[PBEsol] HfTa3Si2Ge2 (Pm): atomic volume = 16.1 Å^3/atom
[r2SCAN+D3(BJ)] AlHBrI (P-3m1): atomic volume = 20.2 Å^3/atom
[LDA] cubic BaTiO3, -0.8% (001) biaxial strain (remark: doubtful): hole conductivity effective mass (directional harmonic mean) = 1.136 m0
[SevenNet-l3i5 (machine-learned potential)] LiKPb2Cl6 (R3): bulk modulus K = 18 GPa